First-principles data

## amorphous InGaZnO4 cooled from the melt at 270 K/ps, Ga atom (bonded to 4 O; to 5 O without the defect; 2.34 Å from the defect) at an O vacancy holding one H (charge -1; as H on metal; the missing O was bonded to 2 In and 2 Ga; nearest metals Ga at 1.8 Å, Ga at 2.3 Å, In at 2.5 Å, Zn at 3.4 Å and In at 3.5 Å)
HSE06 on r2SCAN geometries results
remark: such values missed their lab check; a learned potential made the glass; the structure isn't a minimum in HSE06; it may ionize in a larger cell; metals trap two of the electrons, and in HSE06 such forms are almost never as stable as charge +1; includes a lasting rearrangement of the glass
NQCC C_Q for Ga-71: -23.6 MHz

## amorphous phase of In-Ga-Zn-O with 5:1:6 cation stoichiometry, Ga atom (neighbours O at 1.83, 1.86 and 1.88 Å; H at 1.57 Å; nearest metal In at 3.05 Å; 1.57 Å from the defect) at an O vacancy holding one H (charge -1; as H on metal; the missing O was bonded to 1 In, 1 Ga and 1 Zn; nearest metals In at 1.7 Å, In at 2.0 Å, In at 2.3 Å, Zn at 2.3 Å and Zn at 3.7 Å)
LAK on r2SCAN geometries results
remark: such values missed their lab check; a learned potential made the glass; the structure isn't a minimum in HSE06; metals trap two of the electrons, and in HSE06 such forms are almost never as stable as charge +1
NQCC C_Q for Ga-71: -17.4 MHz
asymmetry η_Q of the quadrupole coupling tensor: 0.54